Simulation summary

Si(111), with one H on each top Si atom, etch step (*Si)2SiF2 + HF(g) → (*Si)SiF3 + *SiH (HF breaking the Si-Si back bond; once the site has reacted with 1 HF), 1.15 nm² cell
functional: ωB97M-V//r2SCAN+rVV10 with a CCSD(T) cluster correction
remark: not checked against measurements
energy of adsorption before the reaction step (negative if bound): -0.24 eV
reaction energy relative to the separated reactants: -1.27 eV

hydroxylated (101) face of α-cristobalite (SiO2) bearing 4.9 Q³ silanols per nm², etch step (*O)2(*S)SiF + HF(g) → (*O)2SiF2 + *SH (HF breaking the Si-S back bond; S in place of one of the site's O neighbours), 1.63 nm² cell
functional: HSE06-D3(BJ)//r2SCAN+rVV10 with a CCSD(T) cluster correction
remark: not checked against measurements
energy change on adsorption of the intact reactant (negative if bound): -0.69 eV
product energy relative to the separated reactants: -0.12 eV